compound  functional  remark  reaction threshold energy from thermochemistry at 0 K [eV]
gas-phase DI channel e⁻ + TaCl$_2$Br$_2$ → 2e⁻ + TaCl$_2$Br⁺ + Br  B2GP-PLYP-D3(BJ)//ωB97X-D3(BJ)  not checked against measurements  11.21